When the gas-phase dissociation SiF3(dmae) → SiF3 + dmae (dmae: 2-dimethylaminoethoxo) is calculated with PBE0-D3(BJ)//ωB97X-D3(BJ) (remark: not checked against measurements), the BDE(0 K) is 5.23 eV.
When the reaction Mo(cht)(CO)3 → Mo(cht)(CO)2* + CO* (Mo(cht)(CO)3 = tricarbonyl(cycloheptatriene)molybdenum) on Ru (0001), bare (A = 1.01 nm² per cell) is calculated with rev-vdW-DF2//r2SCAN+rVV10 (remark: r2SCAN+rVV10 missed its lab check on barriers; a higher saddle may lie on the way; a lower path may exist; the adsorbed molecule has a nearly broken bond), the activation barrier from the adsorbed state is 0.61 eV.
When hydrogen interstitial in melt-quenched amorphous InGaZnO₄ (270 K/ps) (number of atoms: 168, sample index: 4) is calculated with HSE06 + transition-state theory with r2SCAN prefactors (remark: a learned potential made the glass; the activation energy is too high, to judge by measurements; the highest saddle's energy is only estimated), the trap-limited defect diffusivity at 100 °C as log10(D in cm²/s), E_F at the CBM, trapping in charge state -1 is -20.6, the trap-limited defect diffusivity at 200 °C as log10(D in cm²/s), E_F at the CBM, trapping in charge state -1 is -16.6, the trap-limited defect diffusivity at 300 °C as log10(D in cm²/s), E_F at the CBM, trapping in charge state -1 is -14.1 and the trap-limited defect diffusivity at 400 °C as log10(D in cm²/s), E_F at the CBM, trapping in charge state -1 is -12.3.
We ran HISS on an O vacancy holding two H in amorphous In-Ga-Zn oxide (In:Ga:Zn = 5:1:3) (mean over sites) (remark: a learned potential made the glass; not checked against measurements) and found that its lowest barrier for a single H hop between metal atoms, charge state 0 is 0.94 eV.
When C on O's site next to interstitial H in HfZrO4 (space group Pc) (polar orthorhombic phase, Hf and Zr in alternate (001) planes, charge -1, on the O site with 2 Hf at 2.12 to 2.24 Å and 2 Zr at 2.15 to 2.26 Å) is calculated with DFT (r2SCAN) (remark: such values missed their lab check, which had only other elements), the initial-state Zr 3d core-level binding-energy shift relative to the perfect crystal, averaged over 2 atoms 2.2 Å from the defect center is -0.66 eV and the initial-state shift in Zr 3d core-electron binding energy (ΔCEBE) from its perfect-crystal value, for a single atom 3.5 Å from the defect center is -0.22 eV.
We ran r2SCAN+rVV10 on the reaction MeSH → SMe* + H* (by S-H scission, opening one of the surface's Si-O bonds; MeSH = methanethiol) on amorphous SiO₂ with 4.1 OH/nm² (A = 1.45 nm² per cell) (remark: not checked against measurements; one patch of a glass that a learned potential made; the slab has a lower form) and found that its E(adsorbed products) − E(separated reactants) is 0.08 eV.
We ran rev-vdW-DF2//r2SCAN+rVV10 on the etch step *MoCl3 + *Cl → MoCl4(g) (the Mo is an adatom, and takes Cl from the terrace) on (110) surface of molybdenum carrying 3.6 Cl per nm² on the terrace (surface area of 1.12 nm² per cell) (remark: not checked against measurements; a structure isn't fully relaxed; its electronic state is in doubt) and found that its backward barrier from the adsorbed product state is 0.45 eV.
When a Ni-on-Si antisite defect in NiSi₂ (space group Fm3̄m) is calculated with DFT-PBEsol (remark: not checked against measurements), the hydrostatic strain-induced shift in formation energy at ΔV/V = -1.5% is -115 meV, the hydrostatic strain-induced shift in formation energy at ΔV/V = +1.5% is 110 meV, the ΔE_f at -2% biaxial strain in the (001) plane is -45 meV, the ΔE_f at +2% biaxial strain in the (001) plane is 148 meV, the strain-induced shift in formation energy, uniaxial stress along [100], ε = -1% is -5 meV and the strain-induced shift in formation energy, uniaxial stress along [100], ε = +1% is 19 meV.
We ran transition-state theory on rev-vdW-DF2//r2SCAN+rVV10 on dichlorobis(cyclopentadienyl)hafnium adsorbed on amorphous HfO₂ with 6.7 OH/nm² (A = 1.19 nm² per cell) (remark: not checked against measurements; one patch of a glass that a learned potential made) and found that its Arrhenius activation energy E_a,des for desorption of the intact molecule, T = 250 °C is 1.06 eV, its log10 k_des (k_des in s⁻¹) for desorption of the intact molecule at 150 °C is 5.0, its log10 k_des (k_des in s⁻¹) for desorption of the intact molecule at 250 °C is 7.4, its log10 k_des (k_des in s⁻¹) for desorption of the intact molecule at 350 °C is 9.0 and its log10 k_des (k_des in s⁻¹) for desorption of the intact molecule at 450 °C is 10.2.
When a 4-atom Al cluster on bare Si(100), with buckled dimers (p(2×2)) (lowest flat-lying form) is calculated with r2SCAN+rVV10 (remark: the flat form isn't level), the shortest Al-Al distance in the cluster is 2.57 angstrom, the minimum distance to surface Si atoms is 2.44 angstrom, the cluster charge by Bader (QTAIM) partitioning is 3.40 e, the Hirshfeld-partitioned net spin moment on the supported cluster is 0.0 Bohr magnetons and the E_adh (vs. isolated cluster at its as-adsorbed geometry, positive if bound) is 9.88 eV.
We ran RPBE + Boltzmann transport on Ta₂Be (space group I4/mcm) (remark: the same calculation in r2SCAN missed its lab check; the mean free path is too short for Boltzmann transport to be reliable) and found that its electron mean free path in the a direction at 295 K, as the ρλ product over the electron-phonon resistivity is 3.52 nm, its c-axis electron mean free path at 295 K, ρλ/ρ_ph is 3.72 nm, its a-axis electron mean free path at 295 K (current-weighted average) is 3.96 nm and its current-weighted average electronic mean free path in the c direction at 295 K is 4.08 nm.
We ran LC-ωPBE-D3(BJ)/SMD//B3LYP-D4 on the aqueous cleavage of the Si-Si bond of Si(SiH3)F2-SiH3 (a cluster model of silicon) by water (3 further explicit waters, in pure water, associative path) (remark: this method missed its lab check; in ωB97M-V/SMD it lies below a neighboring minimum, so is no barrier from that side) and found that its Gibbs energy ΔG of transition state 3 (involving 3 hydrogen transfers) at 25 °C referenced to the reactants at infinite separation is 74.5 kJ/mol.